Crystal & Space group & System & Method & Remark & Result \\
\hline
a Si dangling bond (backed by three Si) with N in place of the Si near the interface of nitrided SiO2 on Si(001) & - & 1.4 Å into the Si from interface 1 & HISS & one site in one model; not checked against measurements & passivation reaction energy (negative if exothermic) exchanging atoms with N2 molecules and Si (Fermi level at mid-gap of Si) -0.74 eV \\
the gas-phase reaction MoOCl4 + Si(CH3)(OSiH3)3 → MoO(CH3)Cl3 + SiCl(OSiH3)3 & - & second reactant: a molecular model of a methyl; surface modeled: a low-k organosilicate & r2SCAN-D4//ωB97X-D3(BJ) & not checked against measurements & Δ‡H at 298 K (singlet PES, referenced to separated reactants) 175.1 kJ mol⁻¹ \\
bare ruthenium(0001) & - & reaction HfCl4 → HfCl3* + Cl* at a full inhibitor layer of N,N-dimethylaniline (bound by PhNMe2 → C8H10N* + ½ H2; 1.9 per nm²), simulation cell cross-section 1.57 nm² & optB88-vdW//r2SCAN+rVV10 & not checked against measurements; the inhibitors move aside, over an unknown barrier & reaction energy from the separated reactants to the adsorbed products -0.08 eV \\
HF-adsorbed β-Si₃N₄(0001) (0.7 HF per nm², starting termination 6.0 F and 6.0 NH per nm²) & - & 1.50 nm^2 surface supercell & rev-vdW-DF2//r2SCAN+rVV10 & - & surface-modification-induced change in vacuum level relative to the electrostatic potential at the slab center 0.09 eV \\
platinum & Fm-3m & O diffusing interstitially, exposed to O₂ at 1 bar, extrapolated from infinite dilution, ignoring compound formation & r2SCAN + harmonic transition-state theory & this method missed its lab check on diffusivities; run without spin, though r2SCAN would give the crystal moments & log₁₀[Φ/(atoms m⁻¹ s⁻¹)] at 100 °C -24.0; log₁₀[Φ/(atoms m⁻¹ s⁻¹)] at 400 °C -5.1; log₁₀[Φ/(atoms m⁻¹ s⁻¹)] at 800 °C 3.7 \\
ZnInGaO4 & R3m & B on Zn's site, ordered model, charge +1, no free-carrier scattering, 1e20 defects/cm³, averaged over directions & HSE06 (partly with r2SCAN force constants) + T-matrix and Boltzmann transport & the same calculation in r2SCAN missed its lab check on dopants that give free carriers; the real, disordered material conducts heat much less well & κ_lat at room temperature with the defects modeled as pure mass disorder 23.9 W m⁻¹ K⁻¹ \\
Gd-doped wurtzite Al₀.₈₃Sc₀.₁₇N with Gd on 8.33% of cation sites & - & cell and ions relaxed to zero stress, single Al₃₆Sc₈Gd₄N₄₈ SQS cell & DFT (PBEsol) & - & v_L along c at constant D 8.32 km s⁻¹ \\
SiO₂(101) surface (α-cristobalite) bearing 4.9 OH/nm² as single silanols & - & reaction O-Hf(NEt2)3* → O-Hf(NEt2)(NEtCHMe)* + HNEt2 (hydrogen transfer between ligands; following O-H* + Hf(NEt2)4 → O-Hf(NEt2)3* + HNEt2; the grafted Hf is bonded to one O and one OH of the surface), periodic surface cell, 1.63 nm² & ωB97M-V//r2SCAN+rVV10 & not checked against measurements & ΔE_r at the best site identified, products at infinite separation 2.47 eV \\